Within SOGGA, Ca$_{6}$ZnGa (I4/mmm, No. 139) is found to have a density of states within about 0.4 eV of the Fermi level of 0.853 states/eV per atom.
Zn substituting for Ga (site 3 of 7) in Mg3Ga13 (Amm2) (1 in 26) was studied in DFT-HSE06, where its density of states within about 0.4 eV of the Fermi level equals 0.326 states/eV per atom.
Within DFT-HSE06, a Lu-on-Au substitution (next to 10 Au and 2 Sn) in zeta′-Au$_{5}$Sn (site fraction 1/20) is found to have a density of states within about 0.4 eV of the Fermi level of 0.268 states/eV per atom.
Mn substituting for Ru in BaNiRuGe2 (I-4m2) (1 in 5) was studied in DFT-PBEsol, where its density of states within about 0.4 eV of the Fermi level equals 0.467 states/eV per atom.